Simulation summary

Calculations on the (010) surface plane of orthorhombic AlNbO<sub>4</sub> (space group P2<sub>1</sub>2<sub>1</sub>2, No. 18) (film thickness 9.9 Å) with r²SCAN yield a surface energy γ of 1.31 J m-2.
With HSE06, we obtain for the (11-20) surface plane of trigonal W<sub>2</sub>RuIr<sub>4</sub>Cu (space group P3m1, No. 156) (film thickness 4.1 Å) (remark: doubtful: it includes the strain energy of another functional's geometry) a surface energy γ of 3.11 J m-2.
Calculations on the (110) surface plane of orthorhombic Sc<sub>3</sub>CuO (space group Cmcm, No. 63) (film thickness 9.4 Å) with HISS (remark: doubtful: it includes the strain energy of another functional's geometry) yield a surface energy γ of 1.46 J m-2.
Calculations on the (110) surface of SrLa4Ag5 (space group P4/mmm) (8.0 Å film) with r²SCAN (remark: doubtful: the cells may differ in a second way, such as a distortion that only some of them made, so their differences needn't come from the stated change) yield a surface energy γ of 0.79 J m-2.
Calculations on the (001) surface of Au5Cu4 (space group I4/mmm) (7.3 Å film) with r²SCAN yield a surface energy γ of 1.28 J m-2.
With HSE06, we obtain for the (10-10) surface of MgNi (space group P63/mmc) (4.3 Å film) (remark: doubtful: it includes the strain energy of another functional's geometry) a surface energy γ of 1.37 J m-2.
With PET-MAD-S 1.6 (machine-learned potential), we obtain for the (11-20) surface plane of rhombohedral LuTlPo<sub>2</sub> (space group R-3m, No. 166) (film thickness 8.8 Å) a surface energy γ of 0.44 J m-2.
Calculations on the (110) surface of SnPtGe (space group F-43m) (8.8 Å film) with WC (remark: doubtful: it includes the strain energy of another functional's geometry) yield a surface energy γ of 0.76 J m-2.
With LDA, we obtain for the (11-20) surface plane of trigonal Al<sub>2</sub>BP<sub>2</sub>As (space group P3m1, No. 156) (film thickness 3.7 Å) (remark: doubtful: it includes the strain energy of another functional's geometry) a surface energy γ of 0.78 J m-2.
With PET-MAD-S 1.6+D3(BJ) (machine-learned potential), we obtain for the (001) surface of Ba2CaS3 (space group Immm) (13.0 Å film) a surface energy γ of 0.82 J m-2.
With r²SCAN, we obtain for the (110) surface plane of tetragonal Mg<sub>2</sub>Au<sub>3</sub>Bi (space group P4/mmm, No. 123) (film thickness 9.4 Å) a surface energy γ of 0.64 J m-2.
Calculations on the (110) surface plane of tetragonal Al<sub>2</sub>SiTe (space group I-42d, No. 122) (film thickness 14.7 Å) with r²SCAN yield a surface energy γ of 0.74 J m-2.
With HSE06, we obtain for the (10-10) surface plane of rhombohedral Sc<sub>3</sub>Pt<sub>4</sub>In (space group R-3m, No. 166) (film thickness 4.0 Å) (remark: doubtful: it includes the strain energy of another functional's geometry) a surface energy γ of 1.47 J m-2.
With PBEsol, we obtain for the (101) surface plane of tetragonal BaRuP (space group P4/nmm, No. 129) (film thickness 14.9 Å) a surface energy γ of 0.99 J m-2.
With HSE06, we obtain for the (001) surface plane of orthorhombic YIrSn (space group Pnma, No. 62) (film thickness 11.9 Å) (remark: doubtful: it includes the strain energy of another functional's geometry) a surface energy γ of 1.50 J m-2.
Calculations on the (010) surface plane of monoclinic La<sub>3</sub>FeAu (space group C2/m, No. 12) (film thickness 3.8 Å) with PBEsol yield a surface energy γ of 0.82 J m-2.